- hydroxylated wurtzite ZnO(10-10) (OH_t 3.0 nm⁻², OH_br 3.0 nm⁻², H₂O 3.0 nm⁻²), Si atom (in ClH2Si; bonded to 2 H and Cl, and to O of the surface) of the adsorbed product of the step O-H* + SiH2Cl2 → O-SiH2Cl* + HCl, adsorbate coverage of 0.75 per nm²: HSE06 ΔSCF on r²SCAN+rVV10 geometries (remark: not checked against measurements; the product may have lower forms) EB(Si 2p3/2) − EB(Si 2p3/2, Si bonded to 2 H and 2 Cl in SiH₂Cl₂ gas) -2.25 eV
- hydroxyl-covered anatase TiO₂(001) with a terminal OH density of 4.7 × 10¹⁴ cm⁻², Si atom (in C7H18NSi, which has no bond to the surface; bonded to N and 3 C) of reacted trimethyl(pyrrolidino)silane (turned into C7H18NSi (with H from the slab, with no bond to the surface)), adsorbate coverage of 0.78 per nm²: PBEsol ΔSCF on r²SCAN+rVV10 geometries (remark: not checked against measurements; the real surface's full reconstruction is left out; other products may be lower) core-level Si 2p3/2 binding-energy shift (relative to Si bonded to N and 3 C in gaseous SiMe3(NC4H8)) 1.53 eV
- bare MgO (100) substrate, Si atom (bonded to 4 O, and to O of the surface) of intact adsorbed Si(OEt)4, adsorbate coverage of 0.71 per nm²: HSE06 ΔSCF on r²SCAN+rVV10 geometries (remark: not checked against measurements) core-level Si 2p3/2 binding-energy shift (relative to Si bonded to 4 O in gaseous Si(OEt)4) -0.42 eV
- bare monoclinic HfO2(-111), Si atom (in C3H9Si; bonded to 3 C, and to O of the surface) of reacted SiMe3F (split into C3H9Si (on O) and F (on Hf)), coverage 0.76 per nm²: HSE06 ΔSCF on r²SCAN+rVV10 geometries (remark: not checked against measurements; other products may be lower) core-level Si 2p3/2 binding-energy shift (relative to Si bonded to F and 3 C in gaseous SiMe3F) -0.96 eV